1. ZrSn2Te6 (space group R-3): PET-MAD-S 1.6 (machine-learned potential) (remark: doubtful: it includes the strain energy of another functional's geometry) ΔE_f -0.43 eV/atom